Simulation summary

Q: What does HSE06 give for the point defect Ni<sub>Hf</sub> in monoclinic HfO<sub>2</sub> (charge -2, spin 1, about C1 symmetry, nucleus: Ni with 4 O at 1.97 to 2.20 Å, part of the defect and with the most spin) (remark: transition-metal guests' couplings missed their lab check; the orbital term is left out, and may be large)?
A: The ⁶¹Ni anisotropic hyperfine interaction constant b (A<sub>∥</sub> = a + 2b) is 4.07 MHz.